First-principles data

NiBi2O6 [P4_2/mnm, tetragonal], (001) surface, 19.5 Å thick by PBEsol => electron work function 5.26 eV
Mn3CoSe4 [P-43m, cubic] by MACE-MPA-0 (machine-learned potential) (remark: not the ground state) => bulk modulus B0 13 GPa
BSe (boron monoselenide) [Fmm2, orthorhombic], ultrathin sheet, number of layers: 2 by HSE06+D3 (remark: doubtful: the cell may not be fully relaxed) => vertical distance between the top and bottom atoms 10.76 Å, mean spacing of neighbouring layers 7.196 Å
W3SnS7Se [P3m1, trigonal] by r2SCAN => DOS near EF (about ±0.4 eV) 0.047 states/eV per atom
Mg2Si3O8 [C2/m, monoclinic] by HSE06 => calculated lowest direct bandgap 7.827 eV
InGa2V3C3Ge3, ultrathin sheet by r2SCAN (remark: doubtful) => electron work function 4.05 eV
Ca3Ga2Ge2 [Immm], (010) surface, 6.7 Å film by LDA (remark: doubtful) => DOS near EF (about ±0.2 eV) 0.501 states/eV per atom
ordered BaSe0.5Te0.5 [Pmmn, orthorhombic], (010) surface, 16.9 Å thick by SCAN+rVV10 (remark: doubtful: it includes the strain energy of another functional's geometry) => surface energy σ 0.37 J m-2
Ca3LaPt8 [P1, triclinic] by vdW-DF-cx => DOS near EF (about ±0.4 eV) 0.588 states/eV per atom
cubic zinc dioxide, (001) surface, 7.3 Å thick by WC => surface energy σ 0.93 J m-2
BeCu2SnSe4 [I-4, tetragonal], Ni_Cu defect (site 1 of 2), 1 of 8 replaced by r2SCAN => M_tot per cell 1 Bohr magnetons, largest atomic spin magnetic moment 0.834 Bohr magnetons
TiTaNbC3 [P3m1, trigonal], V_Ta (q = 0) defect (site 1 of 2), 48 atoms per supercell, pure elements as reference by HSE06 (remark: doubtful: it includes the strain energy of another functional's geometry) => formation energy E_f 6.18 eV
Mn3ReO6 [P2_1/c, monoclinic] by r2SCAN+rVV10 (remark: not the ground state; doubtful: the run may have ended in a false, metastable or unconverged electronic or spin state) => DOS near EF (about ±0.4 eV) 0.263 states/eV per atom, DOS spin polarization near EF -34.10 %
LaFe2Si [R3m, rhombohedral], (11-20) surface, 7.8 Å thick by PBEsol => DOS near EF (about ±0.2 eV) 0.983 states/eV per atom, DOS spin polarization near EF -0.88 %, largest atomic spin magnetic moment 1.796 Bohr magnetons
HfTi2V2N5 [I4/mmm, tetragonal] by WC => calculated energy gap 0.00 eV
ordered InSe0.75S0.25, Sb_Se defect (site 3 of 3) in a sheet, 1 of 12 replaced by LDA (remark: doubtful) => ionization potential 5.83 eV